Simulation summary

[G0W0+BSE] HfSn₂GeO₈ (Cmm2, #35): index of refraction at 589 nm (excitons included) = 2.057
[HSE06+BSE] bismuth orthoniobate (C2/c, #15): index of refraction at 589 nm (excitons included) = 2.712
[HSE06+BSE] rock-salt aluminium nitride: index of refraction at 589 nm (excitons included) = 2.391; vs experiment: AlN (P63mc): refractive index 2.15 (infrared)
[HSE06+BSE] rock-salt SrO (Fm-3m): index of refraction at 589 nm (excitons included) = 2.050; vs experiment: refractive index 1.871 (at 589 nm)